Calculated properties

[r2SCAN] Ti2V2CN3 [R-3m], (11-20) surface, 7.4 Å film: work function Φ = 3.54 eV
[PBEsol] trigonal CsTlZn2Sb2 [P-3m1], point defect Zn(Sb)^×, 24-atom cell (remark: doubtful): cell spin magnetic moment = 0.444 μ_B, largest local spin magnetic moment μ_spin = 0.042 μ_B
[DD-r²SCANH+SOC] monoclinic Ba2LaCu5S6 [C2/m]: calculated largest eigenvalue gap in the neighborhood of the Fermi level = 1.824 eV, calculated highest occupied to lowest unoccupied eigenvalue gap = 1.824 eV
[r2SCAN] Mg3ZnO4 [C2/m], Al substituting for Mg (site 3 of 3), 1 in 12: cell length a = 18.06 Å, unit-cell edge length b = 3.477 Å, c = 6.001 Å, ⟨d_NN⟩ (dopant site, 5-fold coordination) = 1.898 Å, relative change in volume per atom = 0.406 %